First-principles data

[scalar-relativistic MP2] an isolated pair of neutral N and Cl atoms, lowest electronic state found, spin-unrestricted (remark: unlike r2SCAN's): number of spin-up minus spin-down electrons with the atoms 0.125 Å apart = 0.00
[r2SCAN+rVV10] OH-covered SiO2 (101) surface (α-cristobalite model) with 4.9 (Si-O)3Si-OH groups per nm², etch step (*O)3Si(OH) + HF(g) + NH3(g) → (*O)2SiF(OH) + *OH + NH3(g) (HF breaking the Si-O back bond, with NH3 as the proton's relay), in-plane supercell area: 1.63 nm2 (remark: the saddle covers only a later part of the step): Bader charge of the reacting Si atom in the activated complex = 3.36 e, Bader charge of the reacting O atom in the activated complex = -1.52 e, Bader charge of the reacting F atom in the activated complex = -0.87 e, Bader charge of the reacting N atom in the activated complex = -1.10 e